Simulation summary

compound & system & theory & calculated largest energy gap near the Fermi level [eV] & calculated energy separation between the highest filled and lowest empty states [eV] \\
\hline
ordered BiSbSe$_{0.5}$Te$_{2.5}$ & neutral missing Bi atom (V$_{Bi}$) in a sheet, 20-atom simulation cell & r²SCAN+rVV10 & 0.719 & 0.000 \\